## amorphous InGaZnO$_4$ with a low mass density of 5.53 g cm⁻³, O atom (bonded to 2 Ga and 1 Zn; to 3 Ga and 1 Zn without the defect; 2.10 Å from the defect) at an O vacancy (charge 0; the missing O was bonded to 1 In, 1 Ga and 2 Zn; nearest metals In at 1.9 Å, Zn at 2.0 Å, Zn at 2.2 Å, Ga at 2.3 Å and Zn at 3.6 Å)
LAK on r²SCAN geometries results
remark: such values missed their lab check; a learned potential made the glass
¹⁷O C_Q: 3.60 MHz